Crystal, Space group, Case, Functional, Remark, Result
zinc-blende InP, -, "substitutional carbon impurity at the indium site (C_In), q = 0, 1 unpaired e⁻, off-site C, n_def = 1 × 10²⁰ cm⁻³", r²SCAN + T-matrix and Boltzmann transport, this method missed its lab check; leaves out scattering by the defect's spin or reorientation, "κ_lat at room temperature with the defects modeled as pure mass disorder 33.5 W/m-K; κL (300 K, defect IFC perturbation only) 22.0 W/m-K"
HfSi, "Pnma, orthorhombic", "migration of a lattice Hf atom into a neighboring V_Hf site, d = 3.33 Å, Δ(x, y, z) = (-0.35, 0.5, 0.25) in fractional coordinates", GGA-PBEsol, not checked against measurements, saddle-point energy relative to the initial state 3.40 eV
wurtzite Al0.75Sc0.25N with 8.33% Zn and 8.33% Ti on the cation sublattice, -, "stress-free, Al28Sc12Ti4Zn4N48 SQS supercell, one configuration", GGA-PBEsol, the same calculation in r2SCAN+rVV10 missed its lab check, kt² 20.5 %
amorphous In-Ga oxide (In:Ga = 3:1), -, "Ga atom (bonded to 4 O; 3.45 Å from the defect) at interstitial H (charge -1; as H on metal; nearest metals In at 1.8 Å, In at 2.0 Å, Ga at 3.3 Å, Ga at 3.4 Å and Ga at 3.5 Å)", r²SCAN, "not checked against measurements; a learned potential made the glass; usually not the lowest form at this charge; includes a lasting rearrangement of the glass; without the cell's charged background, about 0.2 eV higher per unit of positive charge; with the core hole its sign may differ", "Ga 1s binding energy shift without final-state effects, relative to the Ga average in the defect-free film 0.24 eV; initial-state Ga 1s core-level binding energy shift relative to the same atom in the defect-free structure -0.18 eV"
amorphous InGaZnO4 of low density (4.75 g/cm³), -, "O atom (bonded to 1 In, 1 Ga and 1 Zn; 3.74 Å from the defect) at an O vacancy (charge +2; the missing O was bonded to 1 In, 1 Ga and 1 Zn; nearest metals Zn at 1.7 Å, In at 2.3 Å, Ga at 2.3 Å, Ga at 3.3 Å and Zn at 3.5 Å)", r²SCAN, such values missed their lab check; a learned potential made the glass, ¹⁷O NMR quadrupolar coupling parameter C_Q 4.67 MHz; η (EFG) 0.52
NTi, "Fm-3m, cubic", "one F atom captured by the N monovacancy, F adjacent to 6 Ti and 12 N, including the cost of creating the N vacancy, relative to gas-phase F2 and pure nitrogen", r²SCAN+rVV10 on rescaled r²SCAN geometries, not checked against measurements, dissolution energy neglecting zero-point vibrations -0.17 eV; zero-point-corrected dissolution energy (zero-point term from r²SCAN) -0.15 eV
a-MoO3 surface (4.1 OH nm⁻²) representing the native oxide of molybdenum, -, "HfCl4 adsorbed on a full inhibitor layer of acetic acid (bound by AcOH + OH* → C2H3O2* + H2O; 4.1 per nm²), less one molecule per cell,, 1.46 nm² supercell", transition-state theory on ωB97M-V//r²SCAN+rVV10, not checked against measurements; a better pose may have been missed; a structure isn't fully relaxed; one patch of a glass that a learned potential made; the reference layer relaxed to a lower form; with estimated vibrations, kB T² d ln k_des/dT for molecular desorption at 250 °C 1.17 eV; log10 of the rate coefficient for molecular desorption in s⁻¹ at 150 °C 3.9; log10 of the rate coefficient for molecular desorption in s⁻¹ at 250 °C 6.5; log10 of the rate coefficient for molecular desorption in s⁻¹ at 350 °C 8.3
HF + clean bixbyite In2O3(111) system, -, molecularly adsorbed at 0.56 per nm², HSE06-D3//r²SCAN+rVV10, "not checked against measurements; at best metastable, as a reacted form is lower in r2SCAN+rVV10", adsorbate binding energy Eb (more negative = stronger binding) -0.23 eV
cadmoselite (CdSe), -, silicon interstitial defect (Si_i), DD-RSH-CAM, the guest may have taken a host atom's site, "nearest-neighbour distance dNN of Si (neighbour: Se), charge +4 2.27 Å"
HfO4Zr, "Pc, monoclinic", "nitrogen interstitial defect (N_i), defect with net charge +1 in the polar orthorhombic polymorph, (001) planes occupied alternately by hafnium and zirconium", r²SCAN, "such values missed their lab check, which had only other elements; the frozen core may make Hf's shifts 10 to 20% too large", Hf 4f binding energy shift relative to defect-free bulk in the initial-state approximation (single atom 2.2 Å from the defect centre) -0.08 eV; Hf 4f binding energy shift relative to defect-free bulk in the initial-state approximation (single atom 3.1 Å from the defect centre) 0.39 eV
a-HfO2 (6.7 OH/nm²), -, "F atom (bonded to Hf of the surface; accepting an H bond from O) of reacted F2 (split into 2 × F (on Hf)), adsorbate coverage of 0.84 per nm²", r²SCAN on r²SCAN+rVV10 geometries, "one small patch, and a learned potential made the glass; other products may be lower", "initial-state Bader charge of F (no core hole) -0.74 e; F Bader charge (core-hole state, incl. hole charge) 0.02 e; Bader electrons gained by the adsorbate upon core-hole creation (overestimates the charge transfer) 0.26"
short-circuited SrRuO3/BaTiO3/SrRuO3 (001) capacitor with a tetragonal P4mm film and RuO2-terminated electrodes, -, "17 cation planes thick, ending in BaO, cubic perovskite SrRuO3 strained to fit the film, abrupt single-domain model, with Pb in place of all the outermost cations at its top interface, polarized toward the top interface", TASK on r²SCAN+rVV10 geometries, not checked against measurements; sensitive to spin; sensitive to spin in the reference capacitor, change in electron barrier height at the top interface relative to the stoichiometric interface 0.06 eV
Σ59 (7-13)[11-2] symmetric tilt grain boundary in diamond-cubic Ge, -, -, HSE, "from thin grains and few k-points, so it can be tenths of an eV off", calculated energy gap 0.65 eV; highest occupied state energy referenced to the bulk valence-band maximum -0.04 eV; lowest unoccupied level with respect to the bulk conduction band bottom -0.11 eV
Cu, "Fm-3m, cubic", "atomic F_ads on the (111) face, hcp-hollow adsorption of F at a close-packed step (type B, triangular microfacet), binding to 1 Cu in the edge row and 2 in the terrace, F–F spacing 7.6 Å along the step, unreconstructed vicinal (332) with 11.7 Å terraces", GGA-PBEsol, -, height h above the ideal (unrelaxed) step edge 1.40 Å; lateral offset from the unrelaxed step edge toward the lower terrace -1.35 Å; nearest F–Cu separation 2.03 Å
the gas-phase oxygen transfer MoO2F2 + CO → MoOF2 + CO2, -, -, CCSD(T)//ωB97X-D3(BJ), "the same calculation in ωB97M-V missed its lab check on activation energies; its basis overbinds saddles with such heavy atoms, so the barrier is probably too low", H(TS) − H(separated reactants) at 298 K on the singlet (S = 0) surface 129.2 kJ mol⁻¹
pristine NiAl (110) facet, -, "Se atom (bonded to 2 Ni and 2 Al of the surface) of reacted H2Se (split into Se (on Al and Ni) and 2 × H (on Ni)), adsorbate coverage of 1.08 per nm²", RPBE ΔSCF on r²SCAN+rVV10 geometries, "its lab check passed, but had no case like this; its calibration, in a metal, may not carry over; other products may be lower", "Se 3d5/2 binding energy (referenced to the Fermi level, calibrated to one measured line) 53.94 eV"